Task: estimate the GGA-PBE result for RbAu₃O₂ (space group P3̄m1).
Answer: theoretical band gap E_g 1.8 eV